Simulation summary

Compound	Case	Functional	Remark	Change on doping in the vacuum-level step (polarization's positive face minus polarization's negative face) [eV]
Pca2_1 Hf0.5Zr0.5O2 (111) slab in vacuum (6 cation layers)	polar axis c, Hf and Zr in alternate planes, with 1 × (OH⁻ added on the positive face and H⁺ added on the negative face), doped with 1 Sr for Hf and 1 O vacancy per 45 Å² cell, dopants in the outermost cation layer at the polarization's positive face	r²SCAN+rVV10	not checked against measurements; includes a lasting rearrangement of the host; sensitive to the arrangement of H	-0.95
Pca2_1 ZrO2 (001) slab in vacuum (6 cation layers)	polar axis c, 1×2 cell, with 2 × (OH⁻ added on the positive face and H⁺ added on the negative face), doped with 1 Ca for Zr and 1 O vacancy per 53 Å² cell, dopants in the outermost cation layer at the polarization's positive face	PBEsol on r²SCAN+rVV10 geometries	not checked against measurements; the doped film is only metastable; sensitive to the arrangement of H	0.78